Computed values

scheelite-type VScO₄, under biaxial strain of -0.75% in the (001) plane / MS-B86bl / strain energy: 1.562 meV per atom / mean in-plane stress (negative in compression): -2.568 GPa
Al₄InP₄As (space group R3m, rhombohedral), +1% strain applied along the [1-100] axis / r2SCAN / strain energy: 0.831 meV per atom / uniaxial stress σ (positive in tension): 1.216 GPa